Calculations on an O atom (bonded to 3 In and 1 Zn; to 3 In and 1 Ga without the defect; 1.74 Å from the defect) at an O vacancy (charge +2; the missing O was bonded to 3 In and 1 Zn; nearest metals Zn at 1.9 Å, In at 1.9 Å, In at 2.6 Å, In at 2.9 Å and In at 3.0 Å) in a-In–Ga–Zn–O with cation ratio In:Ga:Zn = 3:1:2 with r²SCAN (remark: not checked against measurements; a learned potential made the glass; without the cell's charged background, about 0.2 eV higher per unit of positive charge; with the core hole its sign may differ) yield an initial-state O 1s binding-energy shift (relative to its element's mean in the defect-free film) of 0.12 eV and an initial-state O 1s binding-energy shift (relative to the same atom without the defect) of -0.68 eV.
Calculations on vacancy-trapped chlorine in ruthenium (P6_3/mmc) with PBEsol on rescaled r²SCAN geometries (remark: not checked against measurements; the small cell strains the interstitial, raising its energy) yield a log10 of the vacancies per host atom needed to trap half of the Cl (100 °C) of -85.4, a log10 of the vacancies per host atom needed to trap half of the Cl (400 °C) of -47.8 and a log10 of the vacancies per host atom needed to trap half of the Cl (800 °C) of -30.3.
With GGA-PBEsol, we obtain for interstitial Cu diffusion in HZO (Pc) (an ordered alloy, path: the lowest for long-range travel along one line, charge +2) (remark: not checked against measurements) a migration barrier of 1.76 eV.
Calculations on the band of the scissor of NH2 bonded to Si (2 modes per cell) at the reacting site before the step N-H* + SiMe3Cl → N-SiMe2Cl* + CH4 on β-Si3N4(0001) with NH2 and NH coverages of 6.0 and 6.0 nm⁻² (1.5 nm² cell) with r²SCAN+rVV10 (remark: such values missed their lab check in r2SCAN+rVV10) yield a harmonic wavenumber of the band's lowest mode of 1524 cm-1 and a harmonic wavenumber of the band's highest mode of 1529 cm-1.
With PBE0-D3(BJ)/SMD//B3LYP-D4, we obtain for HF-mediated Si–O bond cleavage of Si(OH)3-OH in water (no further explicit waters, etchant at 1 mol/L, an alternative to the lowest path found, associative path) (remark: this method missed its lab check) a Gibbs energy barrier at 25 °C (largest rise from the reactants or any minimum reached first) of 97.3 kJ/mol.
Calculations on the reaction HCl(g) → HCl(surface, split or whole) on H-terminated Si(110) (one H per top Si atom) with 1.6 HCl per nm² adsorbed (1.25 nm² cell) with rev-vdW-DF2//r²SCAN+rVV10 (remark: r2SCAN+rVV10 missed its lab check on metals; a rebuilt layer, which a real surface needn't reach) yield a mean reaction energy (from zero up to this coverage) of -0.62 eV and a mean reaction energy (from 0.8 per nm² up to this coverage) of -0.80 eV.
Calculations on the aqueous reaction H3PO4 + H6O10Si6 (SMILES O[Si]12O[SiH]3O[SiH]4O[SiH](O3)O[SiH](O[SiH](O4)O1)O2) → H9O14PSi6 (SMILES O=P(O)(O)O[Si]1(O)O[SiH]2O[SiH]3O[SiH](O)O[SiH](O3)O[SiH](O2)O1) (undissociated molecules at 1 mol/L in pure water, no explicit solvent) with ωB97M-V/C-PCM//B3LYP-D4 (remark: checked against only a few measurements) yield a Gibbs energy of reaction at 25 °C of 26.4 kJ/mol.
With PBEsol on r²SCAN+rVV10 geometries, we obtain for a vacuum-separated HfO2 (110) slab containing 8 cation planes and constructed from the tetragonal structure (space group P42/nmc) (indexed on a 3.6 × 3.6 × 5.2 Å cell, with 2 × (O replaced by 2 F) on each face per 26 Å² cell) (remark: not checked against measurements) an energy of the crystal that it was cut from relative to the bulk monoclinic (P21/c) phase of 134.8 meV per cation.
With harmonic transition-state theory on rev-vdW-DF2, we obtain for the HI(a) → H(a) + I(a) dissociation step on the Al/Sc-terminated Al3Sc(111) facet (remark: this method missed its lab check on barriers; the saddle is mainly another motion than the bond's breaking) a log10 of the forward rate constant in s⁻¹ (200 °C) of 12.0, a log10 of the forward rate constant in s⁻¹ (300 °C) of 12.2, a log10 of the forward rate constant in s⁻¹ (400 °C) of 12.4, a log10 of the backward rate constant in s⁻¹ (300 °C, per site at unit coverages) of -3.0 and a log10 of the reaction probability per collision from the gas (300 °C) of 0.0.
With LAK on r²SCAN geometries, we obtain for a Ga atom (bonded to 4 O; 2.48 Å from the defect) at interstitial H (charge -1; as H on metal; nearest metals Zn at 1.6 Å, Zn at 1.7 Å, Ga at 2.5 Å, Ga at 2.8 Å and In at 3.5 Å) in amorphous InGaZnO4 (remark: such values missed their lab check; a learned potential made the glass; usually not the lowest form at this charge; includes a lasting rearrangement of the glass) a quadrupole coupling C_Q of ⁷¹Ga of 16.5 MHz.
Calculations on Rh(C2H5)(PF3)2* + H* -> Rh(PF3)2* + C2H6* on Rh (111) with rev-vdW-DF2 yield a Rh-C distance in the transition state (breaking bond) of 2.27 Å, a C-H distance in the transition state (forming bond) of 1.54 Å, a magnitude of the transition state's imaginary frequency (rigid slab) of 921 cm-1, a net Bader charge on the adsorbate in the transition state of -0.02 e and a zero-point correction to the forward barrier of -0.02 eV.
With optB88-vdW//rev-vdW-DF2, we obtain for the reaction Al(CH3CH(CH3)O)(C2H5)* → Al(C2H5)* + CH3CH(CH3)O* on Al-terminated γ-TiAl(110) (remark: the same calculation in rev-vdW-DF2 missed its lab check) an activation barrier from the adsorbed reactant of 0.54 eV.
Calculations on an In atom (bonded to 5 O; to 6 O without the defect; 2.70 Å from the defect) at an O vacancy holding two H (charge 0; as two H on metals; the missing O was bonded to 4 In; nearest metals In at 2.1 Å, In at 2.4 Å, In at 2.7 Å, In at 2.8 Å and In at 3.5 Å) in amorphous In2O3 with HSE06 on r²SCAN geometries (remark: such values missed their lab check, which had only other elements; a learned potential made the glass; includes a lasting rearrangement of the glass) yield a quadrupole coupling C_Q of ¹¹⁵In of 215 MHz.
With transition-state theory on r²SCAN+rVV10, we obtain for the reaction MoO2Cl2 → MoO2Cl* + Cl* at a full inhibitor layer of bis(dimethylamino)dimethylsilane (bound by SiMe2(NMe2)2 → SiC6H17N2* + ½ H2; 1.2 per nm²) on Pt (111), bare (1.67 nm² cell, gas at 10 Pa) (remark: not checked against measurements; from a constrained structure, not a true saddle; with estimated vibrations) a log10 of the reverse rate constant in s⁻¹ (400 °C) of 11.5 and a log10 of the forward rate per site in s⁻¹, ignoring the reverse reaction (400 °C) of 4.2.
Calculations on an Al interstitial defect in molybdenum mononitride (Pnma) with r²SCAN (remark: not checked against measurements; the perfect host can distort, which makes this less sure) yield a solution energy (against bulk Al) of 6.25 eV.
Calculations on gaseous SrCl2 with PBE0-D3(BJ) yield a dipole moment of 4.29 D, a HOMO energy of -7.93 eV, a calculated HOMO-LUMO gap of 5.83 eV, a zero-point energy of 3.7 kJ/mol, a standard entropy at 298 K of 307 J/(mol K) and a harmonic wavenumber of the strongest infrared band of 317 cm-1.
With RPBE//r²SCAN+rVV10, we obtain for the reaction Ni* + 2 CH3COOH(g) → Ni vacancy holding 2 H + Ni(CH3COO)2(g) at a top Ni atom (originally bonded to 5 O) on NiO (100) surface, no adsorbates (1.38 nm² cell) (remark: r2SCAN+rVV10 missed its lab check on which materials etch; a structure isn't fully relaxed; another spin state is close in energy) an overall reaction energy per atom removed of 0.29 eV.
With PBEsol at r²SCAN's lattice, we obtain for an As dopant on a Si site complexed with a C antisite on the Si site in 4H-silicon carbide (4H polytype, charge +1, C1 symmetry) (remark: the defect has a further local mode, which wasn't calculated) a mean distance from C to 4 C neighbours (for the defect's C) of 1.655 Å.
With rev-vdW-DF2//r²SCAN+rVV10, we obtain for the removal of one surface atom as NiI2(g) on I-adsorbed NiSi(010) (10.6 atoms/nm² on the bare surface, Pnma setting with b shortest) (1.13 nm² cell) (remark: not checked against measurements; a rebuilt layer, which a real surface needn't reach; an upper bound; the starting surface has a lower form) a removal energy (at the easiest site found, with any ligands taken from the surface) of 2.78 eV.
With ωB97M-V//ωB97X-D3(BJ), we obtain for the COF2⁻ + H dissociation channel of isolated CHF2O⁻ (parent molecule: difluoromethoxy radical) (remark: not checked against measurements) a dissociation energy at 0 K of 3.88 eV.
Calculations on an In atom (neighbours O at 2.08, 2.11, 2.14, 2.29 and 2.31 Å; nearest metal In at 3.06 Å; 2.13 Å from the defect) at an O vacancy (charge +1; the missing O was bonded to 4 In; nearest metals In at 1.9 Å, In at 2.1 Å, In at 2.3 Å, In at 2.5 Å and Ga at 3.4 Å) in a-InGaO (In:Ga = 2:1) with r²SCAN (remark: not checked against measurements; a learned potential made the glass; it may ionize in a larger cell; this method's Ga and In couplings were 30 to 70% too small in two measured radicals; the isotropic part lacks core polarization; this form is never the stable one in HSE06) yield an isotropic ¹¹⁵In hyperfine coupling of 962 MHz, a principal ¹¹⁵In hyperfine value (smallest in size) of 928 MHz, a principal ¹¹⁵In hyperfine value (middle in size) of 932 MHz and a principal ¹¹⁵In hyperfine value (largest in size) of 1026 MHz.
With r²SCAN-D4//PBE0-D3(BJ), we obtain for the gas-phase reaction MnI(CO)5 → Mn(CO)5 + I a bond dissociation enthalpy at 298 K of 205.4 kJ/mol.
With RPBE, we obtain for a Ga-vacancy complex in copper (in the lowest form on its migration path) (remark: a rival form or path lies close; the same calculation in PBEsol missed its lab check) a lowest principal value of the elastic dipole (positive if it expands the crystal) of -1.1 eV, a middle principal value of the elastic dipole (positive if it expands the crystal) of -1.1 eV and a highest principal value of the elastic dipole (positive if it expands the crystal) of -0.8 eV.
With r²SCAN+rVV10, we obtain for an α-PbO2-type TiO2 supercell (8 formula units) containing 1 Sb_Ti and 1 N_O substitutional defects (lowest arrangement found, stress-free) (remark: this method missed its lab check; these methods wrongly put other TiO2 phases below rutile; the α-PbO2-type cell's phonons weren't tested) an energy relative to the rutile phase of -15.2 meV per formula unit.
Calculations on N* on Mo(110) with 7.1 pre-adsorbed NH* per nm² (1.12 nm² cell) with RPBE//rev-vdW-DF2 (remark: the same calculation in rev-vdW-DF2 missed its lab check on clean surfaces; the layer has a lower arrangement that the search missed; the search may have missed a lower arrangement of the layer) yield a formation energy (against NH3(g) and H2(g)) of -0.25 eV and a change in adsorption energy from the clean surface (positive if weaker) of 0.34 eV.
With PBEsol + Boltzmann transport, we obtain for Al-terminated CsCl-type NiAl(111) under a thin melt-quenched Al2O3 layer (layer of 51 atoms per nm², mean of 2 samples, 128 Å² surface cell) (remark: the same calculation in r2SCAN missed its lab check on pure metals; a learned potential made the layer) a diffuseness 1 - p of electron scattering (share of drift momentum lost, 0 if specular) of 0.801 and an added resistivity times thickness per surface of a thick film of 12.54 μΩ cm nm.
With ωB97M-V//r²SCAN+rVV10, we obtain for the ligand transfer F* + Hacac → acac* + HF, which hands acac to a top In atom (originally bonded to 6 F) on InF3 (01-12) surface (1.17 nm² cell) (remark: r2SCAN+rVV10 missed its lab check on barriers; the barrier may be largely the molecule's release from another site; the product has a lower form) an overall barrier (largest rise from any state to a later one, desorption included) of 1.44 eV.
With PBEsol ΔSCF on r²SCAN+rVV10 geometries, we obtain for a C atom (bonded to H and 2 C; one of 4 alike) of gaseous 1,5-cyclooctadiene (cod) (isolated molecule) a core-level C 1s binding energy (from the vacuum level, calibrated to one measured line) of 290.04 eV and a core-level C 1s binding-energy shift (relative to C bonded to 4 H in gaseous CH4) of -0.80 eV.
With HSE06 on r²SCAN geometries, we obtain for the O atom (of those within 4 Å) whose 1s level changes most at interstitial H (charge -1) in a-InZnO (In:Zn = 1:1) (remark: such values missed their lab check; a learned potential made the glass; some sites may ionize in a larger cell; some sites include a lasting rearrangement of the glass; most sites probably have a lower form) a size of the quadrupole coupling C_Q of ¹⁷O (mean over 16 sites) of 3.37 MHz, a size of the quadrupole coupling C_Q of ¹⁷O (lowest of 16 sites) of 1.42 MHz, a size of the quadrupole coupling C_Q of ¹⁷O (highest of 16 sites) of 6.18 MHz, a scatter (1σ) of the size of the quadrupole coupling C_Q of ¹⁷O (over 16 sites) of 1.29 MHz, a size of the quadrupole coupling C_Q of ¹⁷O (mean over the 3 sites where it's bonded to 2 In and 1 Zn) of 5.45 MHz and a size of the quadrupole coupling C_Q of ¹⁷O (mean over the 4 sites where it's bonded to 2 In and 2 Zn) of 2.38 MHz.
With r²SCAN+rVV10, we obtain for polar orthorhombic (Pca21) HfO2 with Er on 6.25% of the cation sites and compensating vacancies on 1.56% of the O sites ((111) film at +2% biaxial strain, one quasi-random Hf30Er2O63 cell, single domain, axis 1 the long one and 3 along the polarization as counted from fluorite) a clamped-ion piezoelectric constant e33 of 0.56 C/m², an internal-strain part of the piezoelectric constant e33 of -1.90 C/m² and a clamped-ion elastic constant C33 of 427 GPa.
Calculations on tin-doped tetragonal-phase Hf0.5Zr0.5O2 (P42/nmc), doping level 6.25% of cation sites (clamped to the polar phase's (001) plane at 0% biaxial strain, in its own lowest orientation, one quasi-random Hf15Zr15Sn2O64 cell) with DFT-LDA (remark: not checked against measurements) yield a mean optical permittivity of 5.34.
With optB88-vdW//rev-vdW-DF2, we obtain for the reaction CHCHCHCHCH(a) → CHCHCCHCH(a) + H(a) on δ-Ni2Si(100), Ni termination, b < a < c axis convention (remark: not checked against measurements) a reaction energy (each species adsorbed separately) of 0.10 eV.